DFT results

| compound | space group | case | method | remark | substitution energy [eV] |
|---|---|---|---|---|---|
| Pt-Al compound Pt<sub>7</sub>Al | Fm-3m, No. 225 | point defect Ga<sub>Al</sub>, substituted fraction x = 1/4 | MACE-MPA-0 (machine-learned potential) | - | 0.94 |
| Co-Cu-Al compound Co<sub>3</sub>Cu<sub>2</sub>Al<sub>8</sub> | Cmmm, No. 65 | point defect Ir<sub>Co</sub> (8-fold site), substituted fraction x = 1/6 | PET-OMat-S (machine-learned potential) | - | -0.97 |
| famatinite-type Cu<sub>3</sub>SbSe<sub>4</sub> | - | point defect Pt<sub>Sb</sub>, substituted fraction x = 1/4 | PET-OMat-S (machine-learned potential) | - | 0.61 |
| Co<sub>3</sub>NiSi<sub>8</sub> (cobalt nickel silicide) | P4/mmm, No. 123 | point defect As<sub>Si</sub> (next to 2 Co and 2 Ni), substituted fraction x = 1/32 | r2SCAN | - | 0.93 |
| Y-Zn-Sn compound YZnSn | P6<sub>3</sub>/mmc, No. 194 | point defect Bi<sub>Sn</sub>, substituted fraction x = 1/12 | HSE06 | - | 0.41 |
| InAl6P4As3 | R3m | Ge substituting for P (site 3 of 4), 1 in 12 | revTPSS | doubtful: it includes the strain energy of another functional's geometry | 2.01 |
| Sr-Ca-Au compound Sr<sub>2</sub>CaAu<sub>2</sub> | P4/mbm, No. 127 | point defect Cd<sub>Ca</sub>, substituted fraction x = 1/6 | SevenNet-0 (machine-learned potential) | - | -0.19 |
| TaNbW<sub>2</sub>C<sub>3</sub> (tantalum niobium tungsten carbide) | R3m, No. 160 | point defect N<sub>C</sub> (site 3 of 3), substituted fraction x = 1/12 | HSE06 | - | -0.56 |
| Ba<sub>4</sub>As (barium arsenide) | R-3m, No. 166 | point defect Rb<sub>Ba</sub> (12-fold site), substituted fraction x = 1/28 | PET-OMat-S (machine-learned potential) | - | 0.02 |
| chromium(V) fluoride | Pbcm, No. 57 | point defect Ta<sub>Cr</sub>, substituted fraction x = 1/4 | HSE06 | doubtful: it includes the strain energy of another functional's geometry | -7.25 |
| WSi7C8 | Pm | Ge substituting for C (site 2 of 8), 1 in 16 | HSE06 | doubtful: it includes the strain energy of another functional's geometry | 4.35 |
| Sc<sub>3</sub>Se<sub>2</sub> (scandium selenide) | Pnma, No. 62 | point defect Zr<sub>Sc</sub> (site 2 of 3), substituted fraction x = 1/24 | HSE06 | doubtful: it includes the strain energy of another functional's geometry | 0.34 |
| PtPS | P213 | Cl substituting for S, 1 in 16 | PBEsol | - | 1.05 |
| NiAs-type PtSn | P63/mmc | Ti substituting for Pt, 1 in 16 | LDA | doubtful: it includes the strain energy of another functional's geometry | 1.20 |
| TiNi<sub>3</sub>Ge<sub>2</sub> (titanium nickel germanide) | P6<sub>3</sub>/mmc, No. 194 | point defect Sn<sub>Ge</sub>, substituted fraction x = 1/12 | TM | doubtful: it includes the strain energy of another functional's geometry | 0.70 |
| Ir-Rh-Al compound IrRh<sub>5</sub>Al<sub>6</sub> | C2/m, No. 12 | point defect Ge<sub>Al</sub> (next to 2 Ir and 6 Rh), substituted fraction x = 1/18 | r²SCAN+SOC | doubtful: it includes the strain energy of another functional's geometry | 2.13 |
| wurtzite MgSe | P63mc | P substituting for Se, 1 in 24 | AM05 | doubtful: it includes the strain energy of another functional's geometry | 3.09 |
| HfAgGe<sub>2</sub> (hafnium silver germanide) | P4/nmm, No. 129 | point defect Al<sub>Ge</sub> (next to 4 Ge and 4 Hf), substituted fraction x = 1/16 | AM05 | doubtful: it includes the strain energy of another functional's geometry | 0.16 |
| HfTiGaC (hafnium titanium gallium carbide) | P-3m1, No. 164 | point defect Si<sub>C</sub> (next to 6 Ti), substituted fraction x = 1/8 | HSE06 | doubtful: it includes the strain energy of another functional's geometry | 2.77 |
| InGa4Al3P8 | Pm | Ge substituting for Ga (site 3 of 3), 1 in 8 | MS0 | doubtful: it includes the strain energy of another functional's geometry | 1.81 |
| Ga<sub>5</sub>AlAs<sub>4</sub>Sb<sub>2</sub> | P3m1, No. 156 | point defect Bi<sub>Sb</sub> (next to 4 Ga), substituted fraction x = 1/8 | rev-vdW-DF2 | doubtful: it includes the strain energy of another functional's geometry | 0.52 |
| Ca<sub>2</sub>Pt<sub>3</sub>NiGe<sub>4</sub> (calcium platinum nickel germanide) | C222, No. 21 | point defect Sn<sub>Ge</sub> (site 2 of 3), substituted fraction x = 1/12 | PET-OMat-S (machine-learned potential) | - | 0.23 |
| CrPt2Al4 | C2/m | Si substituting for Al (11-fold site), 1 in 24 | r2SCAN | doubtful: it includes the strain energy of another functional's geometry | 1.09 |
| Zr-Ni-In compound ZrNi<sub>4</sub>In | F-43m, No. 216 | point defect Au<sub>Ni</sub>, substituted fraction x = 1/16 | MACE-MPA-0 (machine-learned potential) | - | 0.39 |
| titanium | C2/m, No. 12 | point defect Ta<sub>Ti</sub> (site 1 of 2), substituted fraction x = 1/36 | r²SCAN+SOC | doubtful: it includes the strain energy of another functional's geometry | 0.19 |
| MgCo4Ga3 | R-3m | In substituting for Ga (8-fold site), 1 in 12 | PBEsol | doubtful: two programs disagree under PBEsol | 1.31 |
| ZrTiZn4 | F-43m | Ni substituting for Zn, 1 in 16 | PET-OMat-S (machine-learned potential) | - | -0.08 |
| Mg<sub>3</sub>Cd<sub>3</sub>SSe<sub>5</sub> | Cm, No. 8 | point defect Li<sub>Mg</sub> (site 2 of 3), substituted fraction x = 1/9 | PBEsol | - | 1.52 |
| Al5As4Sb | Cm | S substituting for As (site 2 of 2), 1 in 12 | PET-OMat-S (machine-learned potential) | - | -0.23 |
| magnesium germanium diphosphide | I-42d, No. 122 | point defect Pt<sub>Mg</sub>, substituted fraction x = 1/8 | PBEsol | - | 0.90 |
| Fe<sub>3</sub>Co<sub>4</sub>NiB<sub>4</sub> (iron cobalt nickel boride) | Cm, No. 8 | point defect Mn<sub>Fe</sub> (next to 4 B, 5 Co, 3 Fe and 3 Ni), substituted fraction x = 1/9 | HSE06 | - | -0.02 |
| B<sub>6</sub>P<sub>5</sub>Sb | Cm, No. 8 | point defect S<sub>P</sub> (site 4 of 5), substituted fraction x = 1/10 | LDA | doubtful: it includes the strain energy of another functional's geometry | 1.36 |